Computed values

r2SCAN run on Ca₄Ag₂ZnGa (space group R3̄m) finished: shortest Ca–Ag distance = 3.16 Å, shortest Ca–Ga distance = 3.16 Å, shortest Ca–Zn distance = 3.18 Å
r2SCAN run on Co2NiSi (space group I-4m2) finished: first-neighbor distance r(Co–Co) = 2.43 Å, shortest Co–Ni distance = 2.43 Å, shortest Co–Si distance = 2.43 Å
r2SCAN run on YAgSi (space group P6̄2m) finished: shortest Ag–Si distance = 2.69 Å, shortest Y–Si distance = 2.94 Å
r²SCAN+rVV10 run on C₁₃H₈Cl₂N₆O₂ (space group P1̄) finished: shortest H–N distance = 1.02 Å, shortest C–H distance = 1.08 Å, shortest O–N distance = 1.22 Å, first-neighbor distance r(N–N) = 1.28 Å, shortest C–N distance = 1.33 Å, first-neighbor distance r(C–C) = 1.37 Å
r²SCAN+U+rVV10 run on KTlFe₂I₈ (space group C2/m) finished: shortest Fe–I distance = 2.54 Å, shortest Tl–I distance = 3.49 Å, shortest K–I distance = 3.55 Å
r²SCAN+rVV10 run on C₁₆H₁₄ClNO₃S (space group P1) finished: shortest C–H distance = 1.08 Å, shortest C–N distance = 1.30 Å, shortest C–O distance = 1.35 Å, first-neighbor distance r(C–C) = 1.38 Å, shortest C–S distance = 1.73 Å, shortest C–Cl distance = 1.74 Å
r2SCAN run on CaIr₃Sn₂ (space group P6/mmm) finished: shortest Ir–Sn distance = 2.65 Å, shortest Ca–Sn distance = 3.33 Å
r2SCAN run on Mg₈Pt₂Ag (space group Imm2) finished: shortest Mg–Pt distance = 2.65 Å, shortest Mg–Ag distance = 2.76 Å
r2SCAN run on MnIrGa (space group P6̄2m) finished: shortest Ir–Ga distance = 2.54 Å, shortest Mn–Ir distance = 2.68 Å
r2SCAN run on AgZnIn₂ (space group R3̄m) finished: shortest Zn–In distance = 2.88 Å, shortest Ag–In distance = 2.93 Å
r²SCAN+U run on PbIn2NpBr8 (space group P2/m) finished: shortest Np–Br distance = 2.72 Å, shortest Pb–Br distance = 3.01 Å, shortest In–Br distance = 3.05 Å
r2SCAN run on Ag₂InF₆ (space group P2₁/c) finished: shortest In–F distance = 2.07 Å, shortest Ag–F distance = 2.20 Å
r2SCAN run on NaAgCu2F8 (space group I-4) finished: shortest Cu–F distance = 1.76 Å, shortest Ag–F distance = 2.25 Å, shortest Na–F distance = 2.32 Å
r²SCAN+rVV10 run on Cs2AuNbS4 (space group Fddd) finished: shortest Nb–S distance = 2.31 Å, shortest Au–S distance = 2.50 Å, shortest Cs–S distance = 3.51 Å
r2SCAN run on Sr₂GaAl (space group P2₁/m) finished: shortest Ga–Al distance = 2.60 Å, shortest Sr–Al distance = 3.38 Å
r2SCAN run on CrFe3Al2 (space group Cmmm) finished: shortest Cr–Fe distance = 2.43 Å, shortest Fe–Al distance = 2.48 Å
r2SCAN run on Sc₂Ru₄Al₃ (space group P3̄m1) finished: first-neighbor distance r(Ru–Ru) = 2.46 Å, shortest Ru–Al distance = 2.55 Å, shortest Sc–Ru distance = 2.64 Å
r2SCAN run on DyAl3 (space group P63/mmc) finished: first-neighbor distance r(Al–Al) = 2.74 Å, shortest Dy–Al distance = 2.96 Å
r2SCAN run on Na7PaO6 (space group R3) finished: shortest Pa–O distance = 2.19 Å, shortest Na–O distance = 2.24 Å
r2SCAN run on SmAu₃Al₇ (space group R3̄c) finished: shortest Au–Al distance = 2.58 Å, shortest Sm–Au distance = 3.25 Å
r²SCAN+rVV10 run on Rb₃AgSn₂Cl₉ (space group P3̄m1) finished: shortest Sn–Cl distance = 2.62 Å, shortest Ag–Cl distance = 2.63 Å, shortest Rb–Cl distance = 3.62 Å
r2SCAN run on Cu₂HfAl (space group P6₃/mmc) finished: shortest Cu–Al distance = 2.51 Å, shortest Cu–Hf distance = 2.69 Å
r2SCAN run on TiNbPt₆ (space group P4/mmm) finished: first-neighbor distance r(Pt–Pt) = 2.78 Å, shortest Ti–Pt distance = 2.78 Å, shortest Nb–Pt distance = 2.79 Å
r2SCAN run on Ti₈C₃P₂N₃ (space group P3̄m1) finished: shortest Ti–C distance = 2.10 Å, shortest Ti–N distance = 2.12 Å, shortest Ti–P distance = 2.48 Å